Calculated properties

Formula	Case	Theory	Remark	Arithmetic mean of the I-Al ICOHP over added I atoms bonded to 1 Al [eV]	Mean I-Al bond order (ICOBI) for added I bonded to 1 Al
Al(111) slab, initially bare, with I surface coverage of 7.3 atoms per square nanometre	0.83 nm² supercell	r²SCAN+rVV10	a rebuilt layer, which a real surface needn't reach; from a provisional projection	-5.85	1.00